First-principles data

Calculations on ZrGe2N4 (#160) with PBEsol yield an electron effective mass m* of 0.13 m_e.
With GLLB-SC, we obtain for Cd3ZnSe4 (#8) (+2% biaxial strain in (010), no Poisson relaxation) an electron effective mass m* of 0.10 m_e.